First-principles data

Formula  Symmetry  System  Method  Remark  Formation enthalpy [eV]
In8Te4Se3S  P3m1, trigonal  neutral Se_Te (site 4 of 4), 48-atom cell, from the pure elements  rVV10  -  -0.4
Y5IrZn4  P4/mmm  neutral Ir-on-Zn antisite (14-fold site), 40-atom cell, from the pure elements  vdW-DF2  doubtful: it includes the strain energy of another functional's geometry  -1.7
ordered Mn5Ge1.5Si1.5  P-62m, hexagonal  neutral Ge_Si, 32-atom cell, from the pure elements  MACE-MPA-0 (machine-learned potential)  -  0.7
Zr4C2SbS  P-6m2, hexagonal  neutral Vac_Zr (site 2 of 2), 32-atom cell, from the pure elements  AM05  doubtful: it includes the strain energy of another functional's geometry  4.5
ScPdGa5  P4/mmm, tetragonal  neutral Vac_Pd, 28-atom cell, from the pure elements  PBEsol  -  1.7
Cd5ZnS5Te  Cm, monoclinic  neutral Vac_S (site 3 of 5), 36-atom cell, from the pure elements  vdW-DF-cx  doubtful: it includes the strain energy of another functional's geometry  3.0
Zr4C2NO  R-3m, rhombohedral  neutral Vac_O, 32-atom cell, from the pure elements  LDA  doubtful: it includes the strain energy of another functional's geometry  5.5
Hf4SnSe9Te  Cm  neutral Se vacancy (site 9 of 9), 30-atom cell, from the pure elements  optB88-vdW  doubtful: it includes the strain energy of another functional's geometry  2.8